{"compound": "Sr3VMnO8", "space_group": "R3m", "system": "+3% biaxial strain in the (0001) plane, other dimensions held", "method": "DFT (PBEsol)", "mean distance to the nearest neighbour [Å]": 1.884, "shortest distance from V to its first shell of neighbours [Å]": 1.693, "longest distance from V to its first shell of neighbours [Å]": 1.727}
{"compound": "monoclinic Ta2NbW2C5", "space_group": "C2/m, #12", "system": "+0.75% uniaxial strain along [001]", "method": "PET-OMAD-S (machine-learned potential)", "volume [Å³/atom]": 10.7}
{"compound": "cubic TiRu2Al", "space_group": "Fm-3m, #225", "system": "on the lattice of TiNi2Al", "method": "DFT (PBEsol)", "mean distance to the nearest neighbour [Å]": 2.523, "mean distance from the Ru site to its 8 nearest neighbours [Å]": 2.523}
{"compound": "CuCdO2", "space_group": "P3m1", "method": "MACE-MPA-0 (machine-learned potential)", "elastic constant C44 [GPa]": 8.94, "Poisson's ratio (Hill average)": 0.428, "longitudinal speed of sound in a polycrystal [km/s]": 4.372, "transverse speed of sound in a polycrystal [km/s]": 1.553, "elastic Debye temperature [K]": 216.9}